A Ga atom (neighbours O at 1.82, 1.84, 1.87 and 1.88 Å; nearest metal Zn at 2.81 Å) in amorphous InGaZnO4 with a low mass density of 4.75 g cm⁻³ (non-defective cell, melt-quench realization 4) was studied in HSE06 ΔSCF on r²SCAN geometries (remark: not checked against measurements; a learned potential made the glass), where its Ga 2p core-level binding energy shift relative to the Ga average in the defect-free film equals -0.09 eV.